Computed values

A Zn atom (bonded to 4 O; 3.19 Å from the defect) at an O vacancy (charge +2; the missing O was bonded to 1 In, 1 Ga and 1 Zn; nearest metals Zn at 2.3 Å, In at 2.6 Å, Ga at 2.7 Å, Zn at 3.2 Å and In at 3.4 Å) in amorphous InGaZnO4 was studied in r²SCAN (remark: such values missed their lab check; a learned potential made the glass; the sign means little, as η is near 1), where its electric quadrupole interaction constant C_Q(⁶⁷Zn) equals 23.5 MHz and its electric-field-gradient (EFG) asymmetry η equals 0.96.